First-principles data

W2Ba4LiN7 [P2/c]; r2SCAN shifted to the HSE06 gap; photon energy at which the direct absorption coefficient reaches 1 μm⁻¹: 3.32 eV; computed onset–gap separation (E_onset − E_gap): 0.30 eV; photon energy at which the direct absorption coefficient reaches 10 μm⁻¹: 3.56 eV; optical absorption coefficient for vertical transitions at a wavelength of 589 nm: 0.00 per μm; ideal solar cell efficiency η (thickness L = 0.5 μm, direct absorption): 2.1 %
NbGd3O7 [Cmcm]; r2SCAN shifted to the HSE06 gap; photon energy at which the direct absorption coefficient reaches 1 μm⁻¹: 4.66 eV; computed onset–gap separation (E_onset − E_gap): 0.35 eV; photon energy at which the direct absorption coefficient reaches 10 μm⁻¹: 5.15 eV; optical absorption coefficient for vertical transitions at a wavelength of 589 nm: 0.00 per μm; ideal solar cell efficiency η (thickness L = 0.5 μm, direct absorption): 0.0 %